Calculated properties

Formula  Case  Functional  Remark  Electric quadrupole coupling constant C_Q of the O-17 nucleus [MHz]  Electric field gradient asymmetry parameter
amorphous InGaZnO4 of low density (5.53 g/cm³)  O atom (neighbours Ga at 2.00 Å (which has 5 O), In at 2.11 Å (4 O), Zn at 2.14 Å (4 O), In at 2.26 Å (5 O); 2.76 Å from the defect) at an O vacancy (charge +2; the missing O was bonded to 2 In, 1 Ga and 1 Zn; nearest metals Ga at 2.0 Å, Zn at 2.0 Å, In at 2.2 Å, In at 2.7 Å and In at 2.8 Å)  r2SCAN meta-GGA  such values missed their lab check; a learned potential made the glass  2.60  0.29